First-principles data

## Ba5Si2N6 in P212121
DFT (r2SCAN) results
remark: signs depend on the cell's orientation
piezoelectric stress coefficient (e14): -0.21 C/m²
piezoelectric stress coefficient (e25): -0.53 C/m²
piezoelectric stress coefficient (e36): -0.07 C/m²

## monoclinic Ga₂TeSe₂ in Cc
r2SCAN+rVV10 and r2SCAN results
remark: signs depend on the cell's orientation
piezoelectric stress coefficient (e11): 0.20 C/m²
piezoelectric stress coefficient (e12): 0.11 C/m²
piezoelectric stress coefficient (e13): -0.07 C/m²
piezoelectric stress coefficient (e15): 0.08 C/m²
piezoelectric stress coefficient (e24): 0.11 C/m²
piezoelectric stress coefficient (e26): 0.03 C/m²